At the r2SCAN+SOC level, the (110) surface of TaWMo2 [P4/mmm] (9.0 Å film) shows a density of states within about 0.2 eV of the Fermi level of 0.691 states/eV per atom.

According to DFT-r2SCAN, Sc₅Bi₄Se(001) surface [I4/mmm] (thickness t = 14.6 Å) has a density of states within about 0.2 eV of the Fermi level of 0.265 states/eV per atom.

According to r2SCAN+D4, Mg₂Au₃Ag₃(010) surface [Immm] (thickness t = 9.6 Å) (remark: doubtful) has a density of states within about 0.2 eV of the Fermi level of 0.299 states/eV per atom.

At the DFT-PBEsol level, the (110) surface of SrNiIn4 [Cmcm] (4.3 Å film) (remark: doubtful) shows a density of states within about 0.2 eV of the Fermi level of 0.737 states/eV per atom.

According to DFT-HSE06, CoAg₃Cu₂(112̄0) surface [P3m1] (thickness t = 8.2 Å) has a density of states within about 0.2 eV of the Fermi level of 0.300 states/eV per atom, a spin polarisation near the Fermi level of -1.15 % and a largest spin moment on one atom of 2.059 μB.

At the DFT-r2SCAN level, NiCr₂S₄(001) surface [C2/m] (thickness t = 10.3 Å) (remark: doubtful) shows a density of states within about 0.2 eV of the Fermi level of 0.291 states/eV per atom, a spin polarisation near the Fermi level of 98.31 % and a largest spin moment on one atom of 2.790 μB.

According to WC, a slab cut parallel to the (101̄0) plane of Sc₃NiAl₃Si₂ (thickness ≈ 11 Å, indices referred to the ordered cell, Ti substituted for the outermost Sc) has a density of states within about 0.2 eV of the Fermi level of 0.569 states/eV per atom.

At the DFT-r2SCAN level, Co₂PtAl₃(110) surface [P4/mmm] (thickness t = 7.9 Å) shows a density of states within about 0.2 eV of the Fermi level of 0.403 states/eV per atom, a spin polarisation near the Fermi level of -29.31 % and a largest spin moment on one atom of 1.219 μB.

According to rVV10, a freestanding sheet of TaNi₂Te₃ [P2₁/m] (1 layer thick) has a density of states within about 0.2 eV of the Fermi level of 0.464 states/eV per atom.

At the r2SCAN+SOC level, HfTiSi [P6̄2m] shows a density of states within about 0.2 eV of the Fermi level of 0.469 states/eV per atom.

At the DFT-r2SCAN level, rock-salt YS(001) surface [Fm3̄m] (thickness t = 16.4 Å) shows a density of states within about 0.2 eV of the Fermi level of 0.394 states/eV per atom.

At the r2SCAN+D3(BJ)-ATM level, Sc₂BiO₂ [I4/mmm] shows a density of states within about 0.2 eV of the Fermi level of 0.109 states/eV per atom.

According to DFT-PBEsol, the (110) surface of Ti2TaRh3 [P4/mmm] (6.2 Å film) has a density of states within about 0.2 eV of the Fermi level of 0.818 states/eV per atom.

At the v2-sregTM level, Zr₂Co₂Sn(110) surface [Cmmm] (thickness t = 11.2 Å) shows a density of states within about 0.2 eV of the Fermi level of 0.961 states/eV per atom.

At the DFT-PBEsol level, NiCu₂ [P3̄m1] shows a density of states within about 0.2 eV of the Fermi level of 0.591 states/eV per atom and a mean Fermi velocity of 4.777 10⁵ m/s.

According to DFT-HSE06, Y₂HfGa₂(100) surface [P4/mbm] (thickness t = 14.5 Å) has a density of states within about 0.2 eV of the Fermi level of 0.763 states/eV per atom.

According to HSE12s, the (110) surface of MoRuAl [I4mm] (4.2 Å film) has a density of states within about 0.2 eV of the Fermi level of 0.668 states/eV per atom.

According to DFT-r2SCAN, RuCo₄Ni [Amm2] has a density of states within about 0.2 eV of the Fermi level of 0.860 states/eV per atom, a spin polarisation near the Fermi level of -43.68 % and a largest spin moment on one atom of 1.991 μB.

According to DFT-r2SCAN, TiNbAl₆(010) surface [C2/m] (thickness t = 7.6 Å) has a density of states within about 0.2 eV of the Fermi level of 0.563 states/eV per atom.

At the GAM level, YNi₂Ga [P6₃/mmc] shows a density of states within about 0.2 eV of the Fermi level of 0.620 states/eV per atom.

According to MS0, RhAl₃(112̄0) surface [P6₃/mmc] (thickness t = 10.6 Å) has a density of states within about 0.2 eV of the Fermi level of 0.296 states/eV per atom.

At the DFT-r2SCAN level, the (10-10) surface of YPt2Al [P63/mmc] (11.2 Å film) shows a density of states within about 0.2 eV of the Fermi level of 0.500 states/eV per atom.

At the DFT-HSE06 level, NiAu₆Cu₅(001) surface [Immm] (thickness t = 6.0 Å) shows a density of states within about 0.2 eV of the Fermi level of 0.346 states/eV per atom.

At the HSE03 level, BaMgPtGe₂ [I4̄m2] shows a density of states within about 0.2 eV of the Fermi level of 0.346 states/eV per atom.